First-principles data

HSE06 hybrid DFT gives SbTeSe(100) [C2/m, monoclinic] (6.3 Å thin film) a work function of 5.5 eV.
DFT (PBEsol) predicts that a (001) slab of Mg6Sn5Bi intermetallic [Immm, orthorhombic] (21.7 Å thin film) has a work function of 3.9 eV.
DFT (PBEsol) gives a (100) slab of Mg2Ga2Al3 intermetallic [C2/m, monoclinic] (14.2 Å thin film) a work function of 4.0 eV.
BEEF-vdW gives a (010) slab of NbPtSi (niobium platinum silicide) [Pnma, orthorhombic] (7.6 Å thin film) a work function of 4.8 eV.
HSE06 hybrid DFT gives a (010)-oriented slab of ordered Sr0.5Ca0.5Ga (≈8-Å-thick layer, indices in the ordered crystal's lattice basis) (remark: doubtful: this k-mesh is coarse for a metal) a work function of 2.8 eV.
vdW-DF-cx predicts that a sheet of CuNb2Se6 [C2/m] (1 layer) has a work function of 5.2 eV.
WC gives a (110) slab of Zr3Ti2Ag intermetallic [P4/mmm, tetragonal] (6.5 Å thin film) a work function of 3.3 eV.
WC predicts that the (10-10) surface of Sc3Pt2Sn3 [P-62m] (6.4 Å film) has a work function of 3.9 eV.